Formula; Symmetry; System; Functional; Result
BiS₃Sb; #160; 2D slab, thickness 1 layer; PBE+D3(BJ); "mean NN distance 2.734 Å; z_max − z_min of the atomic positions 6.579 Å; unit-cell parameter a 3.934 Å"
GeNiPtSi; #31; (100) slab, 5.4 Å thick film; PBE; work function Φ 4.63 eV